ZnTe (space group F4̄3m, cubic), vacant Te site (Va_Te), net spin 1 μB at charge +1 and 0 μB at charge 0 by r2SCAN (remark: one charge is never the lowest (negative U); one vibration describes it poorly; from an extrapolated curve; such values missed their lab check) → Huang-Rhys parameter for charge state +1, from the relaxed geometry of charge state 0 85
α-quartz SiO₂ (space group P3₂21, trigonal), Ge substitutional on Si paired with a B substitutional on Si (Ge_Si–B_Si), net spin 1 μB at charge -2 and 0 μB at charge -3, in a metastable form at charge -3 by HSE06 (remark: one charge is never the lowest (negative U); the pair isn't bound at some charges; an unsure charge correction; one vibration describes it poorly; such values missed their lab check) → Huang-Rhys parameter for charge state -2, from the relaxed geometry of charge state -3 43, effective vibrational quantum ħΩ at charge -2 along the generalized coordinate Q between charge states -2 and -3 39 meV, Huang-Rhys parameter for charge state -3, from the relaxed geometry of charge state -2 35, effective vibrational quantum ħΩ at charge -3 along the generalized coordinate Q between charge states -2 and -3 63 meV, PL FWHM (0 K, hole capture, initial charge -3) 0.58 eV
3C-GaP, interstitial Ga (Gaᵢ), net spin 0 μB at charge +1 and 1 μB at charge 0 by HSE06 (remark: one charge is never the lowest (negative U); one vibration describes it poorly; such values missed their lab check) → Huang-Rhys parameter for charge state +1, from the relaxed geometry of charge state 0 54, effective vibrational quantum ħΩ at charge +1 along the generalized coordinate Q between charge states +1 and 0 19 meV, effective vibrational quantum ħΩ at charge 0 along the generalized coordinate Q between charge states +1 and 0 11 meV, PL FWHM (0 K, hole capture, initial charge 0) 0.13 eV
α-Al₂O₃ (space group R3̄c, rhombohedral), vacant O site paired with a C substitutional on Al (Va_O–C_Al), net spin 1 μB at charge +2 and 0 μB at charge +1 by DD-r²SCAN (remark: one charge is never the lowest (negative U); a lower electronic state was found; one vibration describes it poorly; such values missed their lab check) → Huang-Rhys parameter for charge state +2, from the relaxed geometry of charge state +1 25, effective vibrational quantum ħΩ at charge +2 along the generalized coordinate Q between charge states +2 and +1 106 meV, Huang-Rhys parameter for charge state +1, from the relaxed geometry of charge state +2 57, effective vibrational quantum ħΩ at charge +1 along the generalized coordinate Q between charge states +2 and +1 59 meV, photoluminescence linewidth at 0 K for recombination of a conduction-band electron with the defect in charge state +2 0.59 eV, PL FWHM (0 K, hole capture, initial charge +1) 0.67 eV
HfZrO₄ (space group Pc, monoclinic), vacant O site paired with a Si substitutional on Hf (Va_O–Si_Hf), on the O site with 2 Hf + 1 Zr neighbours at a mean 2.11 Å, net spin 0 μB at charge 0 and 1 μB at charge -1, in a metastable form at charge 0 by HISS (remark: one vibration describes it poorly; such values missed their lab check) → Huang-Rhys parameter for charge state 0, from the relaxed geometry of charge state -1 22, effective vibrational quantum ħΩ at charge 0 along the generalized coordinate Q between charge states 0 and -1 44 meV, Huang-Rhys parameter for charge state -1, from the relaxed geometry of charge state 0 35, effective vibrational quantum ħΩ at charge -1 along the generalized coordinate Q between charge states 0 and -1 28 meV